DFT results

the Ir adatom on fcc Ir(331), ideal cut / r2SCAN (remark: not checked against measurements; may include the magnetism of the slab's underside; uses lower magnetic states in which it wasn't relaxed) / Vineyard attempt frequency across [-110] 2.0 THz / TS imaginary frequency, magnitude, across [-110] 1.8 THz
unmodified HfO₂(001) in the monoclinic phase, ordered monolayer of the alcohol C4H10O (R-OH → RO* + H*, R = butyl, H* on a surface anion), 3.79 molecules/nm², 1 per cell / optB88-vdW on rev-vdW-DF2 geometries (remark: not checked against measurements) / reaction energy per molecule relative to the uncoated surface and gas-phase molecules (negative = favorable) -2.54 eV
V_O near the m-HfO₂(001)/a-SiO₂ interface, interface 1, 3.4 Å deep in monoclinic HfO₂, 3 bonds to Hf / r2SCAN (remark: one site in one model; one charge is only metastable; the same calculation in HSE06 missed its lab check) / trap energy above the monoclinic HfO₂ valence band, 0/-1 transition 4.63 eV
zinc-blende SiGe (space group F-43m), Fe on Si's site, an ordered alloy, net spin 4 μB at charge 0 and 5 μB at charge -1 / DD-r2SCAN (remark: the spin is unsure; such values missed their lab check) / reorganization energy in charge state 0, from the optimized geometry of charge state -1 0.03 eV / mean number of phonons emitted (Huang–Rhys factor) on relaxing in charge state 0 from the charge -1 geometry 2.1 / effective phonon energy at charge 0, 0/-1 configuration coordinate 16 meV / reorganization energy in charge state -1, from the optimized geometry of charge state 0 0.04 eV / mean number of phonons emitted (Huang–Rhys factor) on relaxing in charge state -1 from the charge 0 geometry 2.5 / effective phonon energy at charge -1, 0/-1 configuration coordinate 18 meV
alpha-aluminum oxide, complex of a carbon-for-aluminum substitution and a carbon-for-oxygen substitution, charge -1, C1 symmetry, local vibrational mode: the highest of 3, shared by the defect's C and C / r2SCAN / mode kinetic energy fraction on one of the two defect C atoms 0.50 / mode kinetic energy fraction on the second of the defect's two C atoms 0.48 / angle between the c axis and the displacement of one of the two C atoms in the defect 89 degrees
amorphous In-Ga-Zn oxide (In:Ga:Zn = 2:1:2), O atom (bonded to 2 In, 1 Ga and 1 Zn; to 2 In and 2 Zn without the defect; 3.59 Å from the defect) at interstitial H (charge +1; as a hydroxyl; nearest metals Ga at 2.3 Å, Zn at 2.4 Å, Ga at 2.5 Å, Ga at 2.9 Å and In at 3.3 Å) / LAK on r2SCAN geometries (remark: such values missed their lab check; a learned potential made the glass; includes a lasting rearrangement of the glass) / ¹⁷O quadrupolar coupling constant C_Q 3.35 MHz
amorphous GaZnO_x (Ga/Zn = 2/1), O atom (bonded to 1 Ga and 3 Zn; 2.83 Å from the defect) at an O vacancy holding one H (charge -1; as H on metal; the missing O was bonded to 2 Ga and 1 Zn; nearest metals Ga at 1.4 Å, Zn at 1.5 Å, Ga at 2.1 Å, Zn at 3.1 Å and Ga at 3.3 Å) / HSE06 on r2SCAN geometries (remark: such values missed their lab check; a learned potential made the glass; metals trap two of the electrons, and in HSE06 such forms are almost never as stable as charge +1) / ¹⁷O quadrupolar coupling constant C_Q -2.04 MHz
neutral Xe atom interacting with a second neutral Xe atom in vacuum, for the lowest-energy unrestricted determinant found / scalar-relativistic r2SCAN / difference between the numbers of majority- and minority-spin electrons at 1.5 Å 2 / difference between the numbers of majority- and minority-spin electrons at 1.6 Å 2 / difference between the numbers of majority- and minority-spin electrons at 1.8 Å 2 / difference between the numbers of majority- and minority-spin electrons at 2 Å 0.00 / difference between the numbers of majority- and minority-spin electrons at 2.2 Å 0.00 / difference between the numbers of majority- and minority-spin electrons at 2.4 Å 0.00
2H-tungsten disulphide (space group P6₃/mmc, no. 194), bromine-for-sulfur substitution / DD-RSH-CAM / d_min(Br–W), q = +1 2.56 Å / off-center distance of the Br dopant, charge state +1 0.22 Å / d_min(Br–W), q = 0 2.59 Å / off-center distance of the Br dopant, charge state 0 0.33 Å
(314) twin interface in C11b-type MoSi₂ / RPBE (remark: not checked against measurements) / interfacial work of separation 2.44 J/m2
MgO (space group Fm-3m), Nb on Mg's site / HSE06 / maximum stable charge state 3 e / lowest stable charge state 0.00 e
aqueous cleavage of the Si-O bond of Si(CH=CH2)(OH)2-OSiH3 (a cluster model of a low-k film or a silane's monolayer) by H3PO4, 3 extra explicit H2O, [etchant] = 1 M, associative pathway / ωB97M-V/C-PCM//B3LYP-D4 (remark: this method missed its lab check) / overall free-energy barrier ΔG‡ (25 °C, largest climb from the reactants or any earlier minimum) 83.1 kJ mol⁻¹ / log₁₀(k_TST/s⁻¹) per bond (25 °C, [etchant] = 1 M) -1.8
bare Mo(110), reaction SiH2(NEt2)2 → C8H21N2Si* + H* (by C-H scission; SiH2(NEt2)2 = bis(diethylamino)silane) at a full inhibitor layer of aniline (bound by aniline → C6H6N* + ½ H2; 2.6 per nm²), 1.54 nm² cell / rev-vdW-DF2//r2SCAN+rVV10 (remark: not checked against measurements) / ΔE_TS (vs. separated reactants) 2.02 eV / transition-state energy relative to the adsorbed state 2.70 eV / transition-state energy difference between the inhibited and uninhibited surfaces (inhibited − uninhibited, each at its best site) 4.60 eV / ΔE_rxn (separated reactants → adsorbed products) 1.77 eV
ordered Hf₀.₅Zr₀.₅O₂ (space group P-1, no. 2), titanium-for-zirconium substitution, ordered alloy, chemical potentials referenced to the elemental phases / r2SCAN with HSE06 band edges (remark: not checked against measurements) / formation energy ΔE_f with the Fermi level at the center of the bandgap 1.72 eV / q minimizing the formation energy E_f(q) at E_F = E_g/2 above the VBM 0.00 e
amorphous Si₃N₄ surface with 4.3 NH₂ nm⁻² and 4.3 NH nm⁻², reaction N-H* + MoCp2H2 → N-MoH2(C5H5)* + CpH (MoCp2H2 = bis(cyclopentadienyl)dihydridomolybdenum) at a full inhibitor layer of acetylacetone (enol) (bound by Hacac + NH2* → C5H7O2* + NH3; 3.4 per nm²), surface cell area 1.16 nm² / HSE06-D3(BJ)//r2SCAN+rVV10 (remark: not checked against measurements; a structure isn't fully relaxed; from a constrained structure, not a true saddle; its edge-sharing tetrahedra may be unusually reactive; one patch of a glass that a learned potential made; the slab has a lower form) / ΔE_TS (vs. separated reactants) 7.37 eV / transition-state energy relative to the adsorbed state 8.07 eV / transition-state energy difference between the inhibited and uninhibited surfaces (inhibited − uninhibited, each at its best site) 5.95 eV
tetragonal germania, vacant germanium site, charge 0, spin 1, about Cs symmetry, nucleus: Ge with 6 O at 1.78 to 2.13 Å, 2.83 Å from the atom with the most spin / DD-PBE0 on HSE06 geometries (remark: a lower, rearranged state exists; the state is in doubt; the ground state is unsure; the sign means little, as η is near 1) / ⁷³Ge quadrupolar coupling constant 20.1 MHz
indium(III) phosphide, gold-for-indium substitution, total magnetic moment 1 μB for q = -1 and 0 μB for q = -2 / HSE06 (remark: such barriers missed their lab check, and real ones can be far lower) / height of the crossing point above the initial-state minimum in the configuration coordinate diagram, electron capture at q = -1 0.24 eV / ΔE_b for e⁻ capture (Marcus), initial charge state -1 0.24 eV / ΔE_b for h⁺ capture (Marcus), initial charge state -2 0.85 eV
aqueous-phase hydrolysis of the Ge-Sn linkage by water in the GeF₃-SnH₃ cluster representing GeSn, pure water, 3 explicit water molecules added, via the associative pathway / PBE0-D3(BJ)/SMD//B3LYP-D4 (remark: this method missed its lab check; in ωB97M-V/SMD it lies below a neighboring minimum, so is no barrier from that side) / Gibbs energy of the first transition state relative to the separated reactants (2 Ge-O bonds form, 25 °C) 42.5 kJ/mol
trinickel silicide (space group Pm-3m, no. 221), oxygen interstitial, most favorable position, O surrounded by 1 Si and 3 Ni atoms, supplied by H₂O decomposition with H₂ evolution / r2SCAN+rVV10 on rescaled r2SCAN geometries (remark: not checked against measurements) / heat of solution without zero-point correction 3.43 eV / dissolution energy with r2SCAN zero-point correction 3.24 eV
tetragonal zirconium dioxide, titanium interstitial / r2SCAN with HSE06 band edges (remark: a lower state may be missing; such peaks were too low in GaN) / photoluminescence peak energy for radiative recombination of a valence-band hole with the defect in charge state +2 2.37 eV
NH₃ substituting for S in freestanding monolayer 2H-MoS₂ / r2SCAN+rVV10 (remark: the same atoms are lower as another defect; such values missed their lab check) / (0/+) thermodynamic transition level above the valence band edge 0.28 eV / (0/+) thermodynamic transition level below the conduction band edge 1.49 eV / (+1/0) charge transition level relative to the vacuum level -5.88 eV / (−/0) thermodynamic transition level above the valence band edge 1.64 eV / (−/0) thermodynamic transition level below the conduction band edge 0.13 eV / (0/-1) charge transition level relative to the vacuum level -4.52 eV
gaseous WOCl4(SMe2), name: tetrachloro(dimethyl sulfide)oxotungsten / ωB97M-V without VV10//ωB97X-D3(BJ) / permanent dipole moment 4.51 D
amorphous InGaZnO4 of low density (5.53 g/cm³), O atom (bonded to 1 In, 1 Ga and 1 Zn; 3.92 Å from the defect) at interstitial H (charge -1; as a hydroxyl; nearest metals Ga at 2.4 Å, Zn at 2.5 Å, Ga at 2.7 Å, In at 2.9 Å and Zn at 3.0 Å) / r2SCAN (remark: not checked against measurements; a learned potential made the glass; metals trap two of the electrons, and in HSE06 such forms are almost never as stable as charge +1; includes a lasting rearrangement of the glass; without the cell's charged background, about 0.2 eV higher per unit of positive charge; with the core hole its sign may differ) / O 1s binding energy shift without final-state effects, relative to the O average in the defect-free film -0.41 eV / O 1s binding energy shift without final-state effects, relative to the same atom in the absence of the defect -0.12 eV
polar orthorhombic ZrO₂ (space group 29) with cation-site Sc at 6.25% and compensating O vacancies on 1.56% of the O sublattice, film orientation (111), biaxial strain +3%, one Zr₃₀Sc₂O₆₃ SQS, switching path: uniform, via tetragonal / LDA (remark: the same calculation in r2SCAN+rVV10 missed its lab check; the polar phase is strongly distorted; probably an upper bound; the tetragonal structure is distorted; real films switch at far lower fields) / intrinsic coercive field from the maximum slope of the switching path, forward 9.3 MV/cm / intrinsic coercive field for backward switching, from the steepest slope of the energy path 7.3 MV/cm